Simulation summary

Q: What does r2SCAN+D3(BJ) give for Mo3S4Se2Te2Zr in P1 (remark: doubtful: the cell and its end members may not have kept one structure)?
A: The energy of mixing from Mo2S2SeTe and Zr2S2SeTe in the Cm structure is 68.05 meV/atom.